DFT results

* Sc2InSe (space group R-3m, no. 166): r2SCAN+SOC (remark: doubtful: it includes the strain energy of another functional's geometry) ΔEf -1.15 eV/atom
* Ni2Si (space group Fm-3m, no. 225): DFT (PBEsol) ΔEf -0.43 eV/atom [lab value: Ni2Si (anti-PbCl2 type, low-temperature form, Pnma): formation enthalpy -132 kJ/mol (298 K)]
* Sc5SiTe4 (space group I4/m, no. 87): r2SCAN+D3(BJ)-ATM (remark: doubtful: it includes the strain energy of another functional's geometry) ΔEf -1.28 eV/atom
* TlSe-type TlInTe2: rSCAN (remark: doubtful: it includes the strain energy of another functional's geometry) ΔEf -0.46 eV/atom
* Zn2Cd2STe3 (space group Cmm2, no. 35): r2SCAN meta-GGA ΔEf -0.60 eV/atom
* Ga3N2P (space group C2, no. 5): r2SCAN meta-GGA ΔEf -0.46 eV/atom
* Bi4O7 (space group P-1): r2SCAN meta-GGA ΔEf -1.23 eV/atom
* ZrAuGa (space group P63mc, no. 186): DFT (PBEsol) ΔEf -0.68 eV/atom
* NiB (space group Cmcm): SevenNet-l3i5 (machine-learned potential) ΔEf -0.26 eV/atom [lab value: formation enthalpy -46.4 kJ/mol, or -0.24 eV/atom (orthorhombic, 298 K)]
* Ir3Ni (space group P4/mmm): PET-OMat-S (machine-learned potential) ΔEf 0.02 eV/atom
* HfZrN2 (space group Pmmn): r2SCAN+D3(BJ) ΔEf -1.96 eV/atom
* Pd2Al (space group I4/mmm, no. 139): r2SCAN meta-GGA ΔEf -0.81 eV/atom
* TiTa2V3C3 (space group P3m1, no. 156): HSE06 hybrid DFT ΔEf -0.66 eV/atom
* RbKMg2BiSb (space group Imm2): r2SCAN meta-GGA ΔEf -0.68 eV/atom
* Sb2AsTeSe (space group C2/m, no. 12): HSE06+D3(BJ) (remark: doubtful: it includes the strain energy of another functional's geometry) ΔEf -0.09 eV/atom
* Cd5STe4 (space group R3m): r2SCAN meta-GGA ΔEf -0.58 eV/atom